Calculated properties

wurtzite GaN (P63mc), Cd on Ga's site next to S on N's site, charge +1, spin 1/2, about C1 symmetry, nucleus: S with 3 Ga at 2.22 to 2.24 Å and 1 Cd at 2.40 Å, part of the defect, 3.48 Å from the atom with the most spin by HSE => ³³S nuclear quadrupole coupling constant 5.90 MHz, quadrupolar asymmetry parameter ηQ 0.29, integrated spin magnetization in the atom's Voronoi volume 0.019 electrons, p-projected spin magnetization within the atom's PAW sphere 0.015 electrons